Simulation summary

## C (Fd-3m), Ni on C's site, charge +1, spin 1/2, about C2v symmetry
r2SCAN on HSE06 geometries results
net unpaired spin on all carbon atoms combined: 0.69 electrons
net unpaired spin on all nickel atoms combined: 0.31 electrons

## 4H-carborundum, interstitial Rh atom (Rh_i), 4H polytype, charge state +1, S = 1, approximate C_3v symmetry
r2SCAN on HSE06 geometries results
remark: the ground state is unsure
net unpaired spin on all carbon atoms combined: 0.55 electrons
net unpaired spin on all rhodium atoms combined: 1.04 electrons
net unpaired spin on all silicon atoms combined: 0.40 electrons